- rhombohedral Bi: r²SCAN lattice parameter a 4.534 angstrom, c-axis length 12.37 angstrom, mass per unit volume 9.454 g/cm³, average nearest-neighbor distance 3.073 angstrom, d_min(Bi–first shell) 3.073 angstrom, longest Bi bond length in the first coordination shell 3.630 angstrom [experiment: a = 4.54, c = 11.86 Å (rhombohedral, 300 K, hexagonal axes), density 9.75 g/cm³ (at STP)]